Simulation summary

Formula  Space group  Theory  Mean Zr-site bond distance (CN = 6) [angstrom]
ZrNbVN3  Cm  r²SCAN  2.246
monoclinic Sn₂ZrF₈  No. 12  rVV10  2.038